HSE06 gives LiHS (Ama2) a net magnetic moment μ of 0.0 Bohr magnetons per atom.